[r²SCAN] reduced-density amorphous InGaZnO4 (ρ = 5.53 g cm⁻³), In atom (bonded to 5 O; 3.57 Å from the defect) at interstitial H (charge +1; as a hydroxyl; nearest metals Zn at 2.4 Å, Zn at 2.5 Å, Zn at 2.7 Å, In at 3.1 Å and Ga at 3.4 Å) (remark: such values missed their lab check, which had only other elements; a learned potential made the glass; includes a lasting rearrangement of the glass): quadrupole coupling C_Q of ¹¹⁵In = 192 MHz, field-gradient asymmetry η = 0.30